Simulation summary

| crystal | space group | theory | shear modulus G [GPa] | Young's modulus E [GPa] |
|---|---|---|---|---|
| h-DyMnO3 | - | r2SCAN+U | 78 | 202 |
| Fe3Ga2Si3 | P-1 | r²SCAN | 118 | 283 |
| cubic Hf16N15 | Im-3m | r²SCAN | 166 | 412 |
| AlRe2O6 | P42/mnm | r²SCAN | 140 | 360 |
| monoclinic CoFe3IrS13 | P2_1 | r²SCAN | 47 | 111 |
| orthorhombic Be5O4F2 | Amm2 | r²SCAN | 89 | 226 |
| rhombohedral Zn2GeO4 | R-3 | r²SCAN | 30 | 83 |
| cubic Hf7SiO16 | F-43m | r²SCAN | 71 | 193 |
| tetragonal Mn4FeAl5Si5 | I4mm | r²SCAN | 144 | 342 |
| orthorhombic La5GaTi4O17 | Pnnm | r²SCAN | 80 | 206 |
| Ta4O | C2/m | PBEsol | 94 | 250 |
| Cs2PdC2 | P-3m1 | r2SCAN+rVV10 | 13 | 35 |